Computed values

crystal	space group	case	theory	remark	result
AlN(10-10), with one NH2 on each top Al and one H on each top N	-	reaction N-H* + ZrCp(NMe2)3 → N-Zr(C5H5)(NMe2)2* + HNMe2 (first ligand exchange), 0.93 nm² cell	RPBE//r2SCAN+rVV10	not checked against measurements; includes a rearrangement after desorption	product desorption energy -1.59 eV
Ir(C₂H₄)₂* → Ir(C₂H₄)* + C₂H₄* on Al/Ir-terminated IrAl(110)	-	-	RPBE//rev-vdW-DF2	this method puts whole depositions too far uphill	reaction energy with each species adsorbed separately -0.27 eV
perovskite BaTiO₃ supercell of 8 formula units with 1 O replaced by N and another 1 by F	-	most stable configuration found, cell and ions fully relaxed, Cm symmetry	DD-PBE0 on r2SCAN+rVV10 geometries	not checked against measurements	calculated band-gap energy 3.35 eV
gas-phase reaction Te(OH)2 → Te(OH) + OH	-	-	CCSD(T)//PBE0-D3(BJ)	not checked against measurements	ΔH_diss(298 K) of the bond 283.4 kJ mol⁻¹
CuZr₂S₄	Fd3̄m	crystal structure from r2SCAN	r2SCAN + Boltzmann transport with a constant mean free path	not checked against measurements	transverse orbital magnetoresistance Δρ/ρ at Bλ = 100 T nm (averaged over three axes) 0.50 %; transverse orbital magnetoresistance Δρ/ρ at Bλ = 1000 T nm (averaged over three axes) 18 %; longitudinal orbital magnetoresistance Δρ/ρ at Bℓ = 100 T nm, averaged over three axes 0.048 %; longitudinal orbital magnetoresistance Δρ/ρ at Bℓ = 1000 T nm, averaged over three axes 1.2 %
formation of MoO₂(NH)Cl* and H* from MoO₂(NH₂)Cl* on the Mo/N-terminated β-Mo₂N(001) slab	-	-	harmonic transition-state theory on optB88-vdW//rev-vdW-DF2	the same calculation in rev-vdW-DF2 missed its lab check on barriers	log10 of the rate constant of the forward reaction in s⁻¹ at 200 °C -1.7; log10 of the rate constant of the forward reaction in s⁻¹ at 300 °C 0.9; log10 of the rate constant of the forward reaction in s⁻¹ at 400 °C 2.8
GaN	-	complex formed by Li incorporated on the Ga sublattice and interstitial Li, charge -1, Cs symmetry, local vibrational mode: the 4th highest of 9 found about its light atoms, in a phonon gap	r2SCAN	its lab check passed, but had no case like this; further local modes may be missing	isotope shift of the harmonic wavenumber (⁶Li in place of ⁷Li at both of the defect's Li) 22.3 cm-1
reaction Ni(dmap)* + H* → Ni* + Hdmap* on Ni-terminated δ-Ni2Si(100) (axes b < a < c)	-	Hdmap: 1-dimethylamino-2-propanol, dmap: 1-dimethylamino-2-propoxide	RPBE//rev-vdW-DF2	the saddle is only one stage's, and another may be higher; DFT didn't follow the whole path	activation barrier with respect to the separately adsorbed reactants 1.32 eV
gas-phase reaction HCl + cyclo[CH2SiH2CH2SiH2] → CH3SiH2CH2SiH2Cl	-	second reactant: a molecular model of a carbosilane ring of two Si; surface modeled: a low-k organosilicate	ωB97X-D3(BJ)	-	ΔS_rxn at 298 K and 1 bar -115.0 J/(mol K); zero-point energy correction to the reaction enthalpy 16.8 kJ mol⁻¹
NH₂/NH-terminated β-Si₃N₄(0001) (6.0 NH₂ nm⁻², 6.0 NH nm⁻²)	-	band of the C-H stretch of CH2 bonded to C and N (the lower in wavenumber of 2 such; 4 modes per cell) at the reacting site after the step N-H* + Hf(NEtMe)4 → N-Hf(NEtMe)3* + HNEtMe, simulation cell of 1.5 nm²	rev-vdW-DF2	such values missed their lab check in r2SCAN+rVV10; the product may have lower forms	harmonic band position averaged over modes with intensities as weights 2800 cm⁻¹
COS(ads) on bare α-phase Al₂O₃(0001)	-	molecular adsorption, coverage 0.73 nm⁻²	r2SCAN+rVV10	-	adsorbate net charge from Bader analysis -0.31 e; adsorption-induced vacuum level shift 0.23 eV
gas-phase reaction Mo(CF3)F5 → MoF5 + CF3	-	-	a collision-limit estimate on ωB97M-V//PBE0-D3(BJ)	not checked against measurements; at the collision or kT/h limit	maximum possible log10 k∞ at 400 °C, k∞ in s⁻¹ 13.1
amorphous In-Ga-O with In:Ga = 3:1	-	In atom (bonded to 6 O at 2.11 to 2.32 Å), sample 4, generated by quenching, no defect introduced	LAK on r2SCAN geometries	such values missed their lab check, which had only other elements; a learned potential made the glass	¹¹⁵In quadrupole coupling C_Q (eQV_zz/h) 114 MHz
a free-standing (101) film of 8 cation layers cut from polar orthorhombic (Pca21) ZrO2	-	polar axis c, at +1.5% biaxial strain, with 1 × (OH⁻ added on the positive face and H⁺ added on the negative face) per 38 Å² cell	r2SCAN+rVV10	not checked against measurements	bulk stress σxx at the same strain (x along the 5.14 Å in-plane cell edge, tension positive) 5.88 GPa; transverse in-plane stress in an equally strained bulk crystal (⊥ to the cell's 5.14 Å side, tension taken as positive) 4.41 GPa; absolute in-plane shear stress of the equally strained bulk along the 5.14 Å lattice vector 0.04 GPa; surface stress along the 5.14 Å cell edge (tensile positive) -2.08 N/m; surface stress σs perpendicular to the 5.14 Å cell vector (negative if compressive) 1.94 N/m; absolute shear surface stress along the 5.14 Å lattice vector 0.49 N/m
amorphous oxide with a metal composition of In:Ga:Zn = 2:1:1	-	In atom (bonded to 5 O; 3.25 Å from the defect) at interstitial H (charge +1; as a hydroxyl; nearest metals Zn at 2.3 Å, Ga at 2.4 Å, Zn at 2.9 Å, Zn at 3.0 Å and In at 3.0 Å)	r2SCAN	not checked against measurements; a learned potential made the glass; the structure isn't a minimum in HSE06; without the cell's charged background, about 0.2 eV higher per unit of positive charge; with the core hole its sign may differ	initial-state In 1s core-level binding energy shift relative to the In average in the defect-free film -0.11 eV; initial-state ΔBE(In 1s) vs. the same atom without the defect 0.08 eV
aqueous conversion of [Ni(C5H10NO2S)(H2O)3]⁺ (octahedral, triplet, ligand bound by 1 amine N, 1 carboxyl O and 1 thioether S) to [Ni(C5H10NO2S)(H2O)2]⁺ (square pyramidal, triplet, ligand bound by 1 amine N, 1 carboxyl O and 1 thioether S)	-	balanced by liquid water; ligand, in any protonation state: L-methioninate	ωB97M-V/SMD//B3LYP-D4 with no outer waters	not checked against measurements	standard ΔG at 25 °C 24.9 kJ mol⁻¹
the reaction Co(iPr-amd)2(g) + 9 H2(g) → Co(s) + 4 HCN(g) + 12 CH4(g)	-	iPr-amd: N,N'-diisopropylacetamidinate	ωB97M-V with measured sublimation enthalpies	this method missed its lab check	ΔH_298K for the reaction -2.57 eV
a vacancy of S in free-standing monolayer MoS2 (2H) under 2% biaxial compression	-	-	dielectric-dependent range-separated hybrid r2SCAN	such values missed their lab check	acceptor ionization energy (−1/0) 2.14 eV; acceptor level (−1/0) below Ec 0.87 eV; (0/-1) charge transition level relative to the vacuum level -4.43 eV
gas-phase electron-impact dissociative ionization TiO(OH)₂ + e⁻ → O⁺ + Ti(OH)₂ + 2e⁻	-	-	CCSD(T)//ωB97X-D3(BJ)	not checked against measurements; a large triples correction	reaction threshold energy from thermochemistry at 0 K 20.56 eV
the gas-phase reaction NbI3 → NbI2 + I	-	-	r2SCAN-D4//PBE0-D3(BJ)	not checked against measurements	ΔH_diss(298 K) of the bond 288.8 kJ mol⁻¹
3C-SiC	F4̄3m	Sb incorporated on the Si sublattice, charge state +1, free-carrier scattering neglected	PBEsol (partly with r2SCAN force constants) + T-matrix and Boltzmann transport	the same calculation in r2SCAN missed its lab check on dopants that give free carriers; the defect's scattering is probably a little low; may not be converged in the phonon mesh; from a small supercell, whose images affect the defect strongly	300 K lattice thermal conductivity at a defect density of 1E17 cm-3 478 W/m·K; lattice thermal conductivity (LTC) with 1 × 10^18 defects/cm^3 at T = 300 K 448 W/m·K; lattice thermal conductivity (LTC) with 1 × 10^19 defects/cm^3 at T = 300 K 352 W/m·K; kph (300 K, defect conc. 1e20 cm⁻³) 192 W/m·K
interstitial Ba in a-SiN:H with 20 at.% H	-	lowest-energy site per supercell, averaged over supercells	PBEsol on r2SCAN geometries	not checked against measurements; the glass is a bond-switching model; the guest binds to a flaw of the glass in some cells	transition level (0/+2) above Ev 1.60 eV
a-InGaZnO₄ model prepared by cooling at 270 K/ps	-	O atom (bonded to 2 Ga and 1 Zn; 3.10 Å from the defect) at interstitial H (charge -1; as H on metal; nearest metals In at 1.7 Å, Zn at 3.0 Å, Ga at 3.2 Å, Zn at 3.4 Å and Zn at 3.5 Å)	r2SCAN	not checked against measurements; a learned potential made the glass; usually not the lowest form at this charge; without the cell's charged background, about 0.2 eV higher per unit of positive charge; with the core hole its sign may differ	initial-state O 1s core-level binding energy shift relative to the O average in the defect-free film 0.32 eV; initial-state ΔBE(O 1s) vs. the same atom without the defect -0.13 eV
Gd-doped wurtzite Al₀.₆₇Sc₀.₃₃N with Gd on 12.5% of cation sites	-	0 GPa, Al₂₆Sc₁₆Gd₆N₄₈ quasirandom supercell, single configuration	HSE06	-	vL along c at constant D 7.57 km/s
two-atom system of uncharged Li and Na in free space	-	lowest-energy state found, μ > 0 for Na(δ+) polarity	scalar-relativistic r2SCAN	-	dipole moment at R = 2 Å 0.14 D; dipole moment at R = 2.2 Å 0.11 D; dipole moment at R = 2.4 Å 0.13 D
amorphous In-Ga-Zn oxide (In:Ga:Zn = 1:1:4)	-	Ga atom (bonded to 4 O; 3.43 Å from the defect) at an O vacancy holding one H (charge +1; as H on metal; the missing O was bonded to 1 In and 3 Zn; nearest metals Zn at 1.9 Å, Zn at 1.9 Å, Zn at 1.9 Å, In at 2.4 Å and Zn at 3.4 Å)	HSE06 on r2SCAN geometries	such values missed their lab check; a learned potential made the glass	nuclear quadrupole coupling constant C_Q of ⁷¹Ga -10.9 MHz
missing O atom near the interface of amorphous SiO₂ with amorphous InGaZnO₄, atomistic model 2	-	3.2 Å into the amorphous InGaZnO4 from interface 1, total charge +1, reaction: H in the O vacancy → the vacancy + H on a nearby anion	r2SCAN + harmonic transition-state theory	one path at one site in one model; only H's modes are counted; no tunnelling; not checked against measurements	hydrogen/deuterium rate ratio of the forward reaction at 125 °C 1.8; hydrogen/deuterium rate ratio of the forward reaction at 400 °C 1.6; KIE (kH/kD) of the reverse reaction at 125 °C 4.1; KIE (kH/kD) of the reverse reaction at 400 °C 2.4
the reaction 5/2 TiAl(s) + TiF4(g) → 7/6 Ti3Al(s) + 4/3 AlF3(s)	-	-	r2SCAN+rVV10//rev-vdW-DF2	this method missed its lab check, putting depositions too far uphill	ΔE_elec of reaction -2.84 eV; ΔrG at 200 °C, pi = 1 bar for every gas -1.70 eV; ΔrG at 300 °C, pi = 1 bar for every gas -1.48 eV; ΔrG at 400 °C, pi = 1 bar for every gas -1.27 eV
Si(111), with one H on each top Si atom	-	etch step (*Si)GeH(OH)2 → *SiH + Ge(OH)2(g) (Ge(OH)2 leaving), 1.15 nm² cell	RPBE//r2SCAN+rVV10	r2SCAN+rVV10 missed its lab check on barriers	E_act 1.59 eV; barrier for the reverse step, starting from the adsorbed products 1.49 eV
dissociation of adsorbed N₂O into adsorbed N₂ and O on Ru(0001)	-	-	optB88-vdW//rev-vdW-DF2	not checked against measurements	reaction energy with each species adsorbed separately -2.95 eV
SiCl₂_ads on copper (111)	-	-	RPBE//rev-vdW-DF2	the same calculation in rev-vdW-DF2 missed its lab check on binding energies	adsorption Gibbs free energy ΔG_ads(T, p) at T = 200 °C and p = 10 Pa, harmonic approximation 0.05 eV; adsorption Gibbs free energy ΔG_ads(T, p) at T = 300 °C and p = 10 Pa, harmonic approximation 0.30 eV; adsorption Gibbs free energy ΔG_ads(T, p) at T = 400 °C and p = 10 Pa, harmonic approximation 0.54 eV
initially bare MgO(100), after adsorbing 5.7 HCl per nm²	-	removal of one surface atom as H2O(g), 1.41 nm² cell	RPBE//r2SCAN+rVV10	not checked against measurements; a rebuilt layer, which a real surface needn't reach; an upper bound	lowest removal energy found among the sites, with any ligands supplied by the surface 1.51 eV